Calculated properties

At the LC-ωPBE-D3(BJ)/SMD//B3LYP-D4 level, the cleavage of the W–O bond by HF in water for the WO2(OH)-OWO2OH cluster model of WO3 (with 6 extra explicit water molecules and 1 M etchant, route where the new group first attaches to the metal) (remark: this method missed its lab check; includes the metal's uptake of water; the metal may hold too few waters; forms with a further bridge, which can be much lower, were left out) shows a Gibbs energy of the reactant complex relative to the separated reactants (25 °C) of -60.3 kJ/mol, a Gibbs energy of the first transition state relative to the separated reactants (W-F forms and H transfer, 25 °C) of -34.4 kJ/mol, a Gibbs energy of the first intermediate relative to the separated reactants (with the bond whole and a new group other than water on the metal, 25 °C) of -88.5 kJ/mol, a Gibbs energy of the second transition state relative to the separated reactants (H transfer, 25 °C) of -49.9 kJ/mol, a Gibbs energy of the second intermediate relative to the separated reactants (with the bond whole and a new group other than water on the metal, 25 °C) of -65.1 kJ/mol and a Gibbs energy of the third transition state relative to the separated reactants (W-O breaks, 25 °C) of -26.8 kJ/mol.

According to PBEsol ΔSCF on r2SCAN+rVV10 geometries, an N atom (bonded to 2 C and Ta; accepting an H bond from O; one of 3 alike) of intact adsorbed Ta(NtBu)(NMe2)3 on hydroxylated α-Al2O3(0001), with 15.3 bridging OH per nm² (coverage 0.73 per nm²) (remark: not checked against measurements) has a core-level N 1s binding-energy shift (relative to N bonded to 2 C and Ta in gaseous Ta(NtBu)(NMe2)3) of -0.85 eV.

According to B2GP-PLYP-D3(BJ)//ωB97X-D3(BJ), the gas-phase ion-pair formation e⁻ + Mo(CO)4(py) → Mo(CO)3(py)⁻ + CO⁺ + e⁻ (py: pyridine) (remark: not checked against measurements) has a thermochemical threshold energy at 0 K of 14.30 eV.

According to r2SCAN on HSE06 geometries, an Al-for-La substitution paired with the O vacancy in hexagonal La2O3 (charge +1, spin 1/2, on the O site with 6 La at a mean 2.73 Å, about Cs symmetry, nucleus: La with 7 O at 2.38 to 2.70 Å, 6.15 Å from the atom with the most spin) (remark: the isotropic part lacks core polarization) has an isotropic ¹³⁹La hyperfine coupling a of 14.4 MHz and an axial ¹³⁹La hyperfine coupling b (A∥ = a + 2b) of 0.25 MHz.